Simulation summary

compound	symmetry	case	method	remark	result
monoclinic HfO2	P21/c	Mg on Hf's site next to Ta on Hf's site, in its lowest form at each charge	hybrid DFT (HSE06)	not checked against measurements	relaxation volume (charge -2, Fermi level at the valence band top) -0.2 Å³; relaxation volume (charge -2, Fermi level at the conduction band bottom) -0.4 Å³
4H-CSi	-	antisite C on the Si sublattice neighboring a vanadium-for-Si substitution, most favourable atomic arrangement for each defect charge	DFT (r2SCAN)	not checked against measurements	relaxation volume (charge -1, Fermi level at the valence band top) -4.1 Å³; relaxation volume (charge -1, Fermi level at the conduction band bottom) -4.4 Å³; slope of the formation energy with tensile biaxial strain in the (001) plane (charge -1, Fermi level at the valence band top) 98 meV/%; slope of the formation energy with tensile strain under uniaxial stress along [100] (charge -1, Fermi level at the valence band top, minimum over orientations) 14 meV/%; slope of the formation energy with tensile strain under uniaxial stress along [100] (charge -1, Fermi level at the valence band top, maximum over orientations) 55 meV/%
beta-N₄Si₃	-	B-for-Si substitution neighboring a Hf-for-Si substitution, most favourable atomic arrangement for each defect charge	hybrid DFT (HSE06)	not checked against measurements	relaxation volume (charge 0) 4.2 Å³
bixbyite In₂O₃	-	Sn-for-In substitution neighboring interstitial F, most favourable atomic arrangement for each defect charge	DD-r2SCAN	not checked against measurements	relaxation volume (charge 0) 3.7 Å³; slope of the formation energy with tensile biaxial strain in the (001) plane (charge 0, minimum over orientations) -52 meV/%; slope of the formation energy with tensile biaxial strain in the (001) plane (charge 0, maximum over orientations) -33 meV/%; slope of the formation energy with tensile strain under uniaxial stress along [110] (charge 0, minimum over orientations) -48 meV/%; slope of the formation energy with tensile strain under uniaxial stress along [110] (charge 0, maximum over orientations) 19 meV/%
monoclinic O₂Zr	-	C-for-O substitution neighboring a Sr-for-Zr substitution, most favourable atomic arrangement for each defect charge	DFT (r2SCAN)	not checked against measurements	relaxation volume (charge +2, Fermi level at the valence band top) 14.2 Å³; relaxation volume (charge +2, Fermi level at the conduction band bottom) 14.4 Å³; slope of the formation energy with tensile biaxial strain in the (001) plane (charge +2, Fermi level at the valence band top) -149 meV/%; slope of the formation energy with tensile strain under uniaxial stress along [100] (charge +2, Fermi level at the valence band top) -12 meV/%
zinc blende InP	#216	Be-for-In substitution neighboring a Mg-for-In substitution, most favourable atomic arrangement for each defect charge	hybrid DFT (HSE06)	-	relaxation volume (charge 0) -10.5 Å³; slope of the formation energy with tensile biaxial strain in the (001) plane (charge 0, minimum over orientations) 10 meV/%; slope of the formation energy with tensile biaxial strain in the (001) plane (charge 0, maximum over orientations) 106 meV/%; slope of the formation energy with tensile strain under uniaxial stress along [110] (charge 0, minimum over orientations) -1 meV/%; slope of the formation energy with tensile strain under uniaxial stress along [110] (charge 0, maximum over orientations) 70 meV/%
alpha-quartz O₂Si	#154	Hf-for-Si substitution neighboring a Si-site vacancy, most favourable atomic arrangement for each defect charge	DD-r2SCAN	depends on the cell's size; not checked against measurements	relaxation volume (charge 0) 1.9 Å³; slope of the formation energy with tensile biaxial strain in the (001) plane (charge 0) -56 meV/%; slope of the formation energy with tensile strain under uniaxial stress along [100] (charge 0, minimum over orientations) -52 meV/%; slope of the formation energy with tensile strain under uniaxial stress along [100] (charge 0, maximum over orientations) -8 meV/%
HfO₄Si	#141	Y-for-Hf substitution neighboring an Y-for-Hf substitution, most favourable atomic arrangement for each defect charge	DFT (r2SCAN)	the pair may not be bound; not checked against measurements	relaxation volume (charge -2, Fermi level at the valence band top) 19.0 Å³; relaxation volume (charge -2, Fermi level at the conduction band bottom) 11.0 Å³; slope of the formation energy with tensile biaxial strain in the (001) plane (charge -2, Fermi level at the valence band top) -362 meV/%; slope of the formation energy with tensile strain under uniaxial stress along [100] (charge -2, Fermi level at the valence band top, minimum over orientations) -173 meV/%; slope of the formation energy with tensile strain under uniaxial stress along [100] (charge -2, Fermi level at the valence band top, maximum over orientations) -171 meV/%
wurtzite OZn	-	Ag-for-Zn substitution neighboring a Sn-for-Zn substitution, most favourable atomic arrangement for each defect charge	DD-r2SCAN	not checked against measurements	relaxation volume (charge +1, Fermi level at the valence band top) 17.5 Å³; relaxation volume (charge +1, Fermi level at the conduction band bottom) 20.0 Å³; slope of the formation energy with tensile biaxial strain in the (001) plane (charge +1, Fermi level at the valence band top) -274 meV/%; slope of the formation energy with tensile strain under uniaxial stress along [100] (charge +1, Fermi level at the valence band top, minimum over orientations) -84 meV/%; slope of the formation energy with tensile strain under uniaxial stress along [100] (charge +1, Fermi level at the valence band top, maximum over orientations) -70 meV/%
sinoite (N₂OSi₂)	-	Al-for-Si substitution neighboring antisite O on the N sublattice, most favourable atomic arrangement for each defect charge	hybrid DFT (HSE06)	not checked against measurements	relaxation volume (charge 0) 3.1 Å³; slope of the formation energy with tensile biaxial strain in the (001) plane (charge 0) -56 meV/%; slope of the formation energy with tensile strain under uniaxial stress along [100] (charge 0) -40 meV/%
beta-Ga₂O₃	#12	N-for-O substitution neighboring a Zr-for-Ga substitution, most favourable atomic arrangement for each defect charge	DD-r2SCAN	not checked against measurements	relaxation volume (charge 0) 11.2 Å³; slope of the formation energy with tensile biaxial strain in the (001) plane (charge 0) -206 meV/%; slope of the formation energy with tensile strain under uniaxial stress along [100] (charge 0) -50 meV/%
ordered Hf₀.₅Zr₀.₅O₂	#7	Y-for-Hf substitution neighboring an O-site vacancy, ordered alloy, lowest-energy configuration for each charge state	DFT (r2SCAN)	not checked against measurements	relaxation volume (charge -1, Fermi level at the valence band top) 5.2 Å³; relaxation volume (charge -1, Fermi level at the conduction band bottom) 3.1 Å³; slope of the formation energy with tensile biaxial strain in the (001) plane (charge -1, Fermi level at the valence band top) -101 meV/%; slope of the formation energy with tensile strain under uniaxial stress along [100] (charge -1, Fermi level at the valence band top) 0 meV/%
zinc blende AlAs	-	Te-for-As substitution neighboring an Al-site vacancy, most favourable atomic arrangement for each defect charge	hybrid DFT (HSE06)	the spin is unsure; not checked against measurements	relaxation volume (charge 0) 2.1 Å³; slope of the formation energy with tensile biaxial strain in the (001) plane (charge 0, minimum over orientations) -36 meV/%; slope of the formation energy with tensile biaxial strain in the (001) plane (charge 0, maximum over orientations) 2 meV/%; slope of the formation energy with tensile strain under uniaxial stress along [110] (charge 0, minimum over orientations) -35 meV/%; slope of the formation energy with tensile strain under uniaxial stress along [110] (charge 0, maximum over orientations) 5 meV/%
cubic Sc2O3	Ia-3	F on O's site next to a vacancy of O, in the lowest form on its migration path	hybrid DFT (HSE06)	a rival form or path lies close; not checked against measurements	relaxation volume (charge +1, Fermi level at the valence band top) 0.8 Å³; relaxation volume (charge +1, Fermi level at the conduction band bottom) 2.1 Å³
wurtzite AlN	#186	Li-for-Al substitution neighboring an Y-for-Al substitution, most favourable atomic arrangement for each defect charge	DFT (r2SCAN)	not checked against measurements	relaxation volume (charge -1, Fermi level at the valence band top) 14.2 Å³; relaxation volume (charge -1, Fermi level at the conduction band bottom) 7.4 Å³; slope of the formation energy with tensile biaxial strain in the (001) plane (charge -1, Fermi level at the valence band top) -542 meV/%; slope of the formation energy with tensile strain under uniaxial stress along [100] (charge -1, Fermi level at the valence band top, minimum over orientations) -198 meV/%; slope of the formation energy with tensile strain under uniaxial stress along [100] (charge -1, Fermi level at the valence band top, maximum over orientations) -185 meV/%
zinc blende AsGa	-	Rh-for-Ga substitution, most favourable atomic arrangement for each defect charge	DFT (r2SCAN)	-	relaxation volume (charge +1, Fermi level at the valence band top) -2.1 Å³; relaxation volume (charge +1, Fermi level at the conduction band bottom) 15.6 Å³; slope of the formation energy with tensile biaxial strain in the (001) plane (charge +1, Fermi level at the valence band top, minimum over orientations) -22 meV/%; slope of the formation energy with tensile biaxial strain in the (001) plane (charge +1, Fermi level at the valence band top, maximum over orientations) 28 meV/%; slope of the formation energy with tensile strain under uniaxial stress along [110] (charge +1, Fermi level at the valence band top, minimum over orientations) -45 meV/%; slope of the formation energy with tensile strain under uniaxial stress along [110] (charge +1, Fermi level at the valence band top, maximum over orientations) 24 meV/%
diamond cubic Si	Fd-3m	Sb on Si's site next to interstitial C, in its lowest form at each charge	DD-r2SCAN	-	relaxation volume (charge -1, Fermi level at the valence band top) 16.5 Å³; relaxation volume (charge -1, Fermi level at the conduction band bottom) 19.2 Å³; slope of the formation energy with tensile biaxial strain in the (001) plane (charge -1, Fermi level at the valence band top, minimum over orientations) -227 meV/%; slope of the formation energy with tensile biaxial strain in the (001) plane (charge -1, Fermi level at the valence band top, maximum over orientations) 68 meV/%; slope of the formation energy with tensile strain under uniaxial stress along [110] (charge -1, Fermi level at the valence band top, minimum over orientations) -111 meV/%; slope of the formation energy with tensile strain under uniaxial stress along [110] (charge -1, Fermi level at the valence band top, maximum over orientations) 65 meV/%
NTa₂	#162	carbon trapped by the nitrogen vacancy, most stable of the nonequivalent N vacancy sites, C neighboring 6 Ta	DFT (r2SCAN)	rough, from a coarse k-mesh	relaxation volume 1.1 Å³
wurtzite GaN	#186	Mg-for-Ga substitution neighboring interstitial Be, most favourable atomic arrangement for each defect charge	DD-r2SCAN	not checked against measurements	relaxation volume (charge +1, Fermi level at the valence band top) 7.5 Å³; relaxation volume (charge +1, Fermi level at the conduction band bottom) 13.5 Å³; slope of the formation energy with tensile biaxial strain in the (001) plane (charge +1, Fermi level at the valence band top) -112 meV/%; slope of the formation energy with tensile strain under uniaxial stress along [100] (charge +1, Fermi level at the valence band top, minimum over orientations) -47 meV/%; slope of the formation energy with tensile strain under uniaxial stress along [100] (charge +1, Fermi level at the valence band top, maximum over orientations) -20 meV/%
RuTi	Pm-3m	F trapped at a vacancy of Ti, F next to 1 Ru and 4 Ti, one Ru atom moved from its own site to a site of Ti	DFT (r2SCAN)	rough, from a coarse k-mesh	relaxation volume -1.7 Å³
alpha-Al2O3	R-3c	C on Al's site next to Ga on Al's site, in its lowest form at each charge	hybrid DFT (HSE06)	not checked against measurements	relaxation volume (charge +1, Fermi level at the valence band top) 5.1 Å³; relaxation volume (charge +1, Fermi level at the conduction band bottom) 13.3 Å³; slope of the formation energy with tensile biaxial strain in the (001) plane (charge +1, Fermi level at the valence band top) 60 meV/%; slope of the formation energy with tensile strain under uniaxial stress along [100] (charge +1, Fermi level at the valence band top, minimum over orientations) 17 meV/%; slope of the formation energy with tensile strain under uniaxial stress along [100] (charge +1, Fermi level at the valence band top, maximum over orientations) 25 meV/%
Pd₂Si	#189	interstitial Cl, chlorine in its most stable position, adjacent to 9 Pd and 2 Si, with off-site displacement of host Si	DFT (r2SCAN)	rough, from a coarse k-mesh	relaxation volume 23.8 Å³
cubic O₃Y₂	-	Ge-for-Y substitution neighboring a N-for-O substitution, most favourable atomic arrangement for each defect charge	DFT (r2SCAN)	not checked against measurements	relaxation volume (charge -2, Fermi level at the valence band top) 11.1 Å³; relaxation volume (charge -2, Fermi level at the conduction band bottom) 2.4 Å³; slope of the formation energy with tensile biaxial strain in the (001) plane (charge -2, Fermi level at the valence band top, minimum over orientations) -110 meV/%; slope of the formation energy with tensile biaxial strain in the (001) plane (charge -2, Fermi level at the valence band top, maximum over orientations) -97 meV/%; slope of the formation energy with tensile strain under uniaxial stress along [110] (charge -2, Fermi level at the valence band top, minimum over orientations) -67 meV/%; slope of the formation energy with tensile strain under uniaxial stress along [110] (charge -2, Fermi level at the valence band top, maximum over orientations) -12 meV/%
rock salt NZr	-	Co-for-Zr substitution	RPBE	not checked against measurements	relaxation volume -3.3 Å³; local moment on the solute 2.0 μB; change in the total moment from the defect 2.3 μB; slope of the formation energy with tensile biaxial strain in the (001) plane 76 meV/%; slope of the formation energy with tensile strain under uniaxial stress along [100] 31 meV/%